Calculated properties

Task: estimate the DFT (PBEsol) result for polar o-HfO2 co-doped on the cation sublattice with Gd (3.12%) and Ta (3.12%) (stress-free, one quasi-random Hf30GdTaO64 cell) (remark: not checked against measurements).
Answer: mean optical permittivity 5.16